Computed values

1. β-Si3N4(0001) functionalized with NH2 at 6.0/nm² and NH at 6.0/nm², band of the antisymmetric Si-N stretch of NH2 bonded to two Si (one mode per cell) at the reacting site after the step N-MoCl4* + NH3 → N-MoCl3(NH2)* + HCl (earlier: MoCl5 binds at N-H and loses Cl as HCl; one surface proton had also moved), 1.5 nm² supercell: PBEsol (remark: the product may have lower forms) bond length averaged over the stretching bonds 1.817 Å
2. fluorinated α-Al2O3(0001), θ(F) = 10.2 nm⁻², ligand transfer F* + B(CH3)3 → CH3* + BF(CH3)2, which hands CH3 to a top Al atom (originally bonded to 2 O and 2 F), surface unit cell of 1.37 nm²: r2SCAN+rVV10 (remark: this method missed its lab check on barriers; the starting site has a lower form) energy barrier from the adsorbed state 0.38 eV, energy of the transition state relative to the isolated reactants -0.02 eV, backward barrier from the adsorbed product state 0.20 eV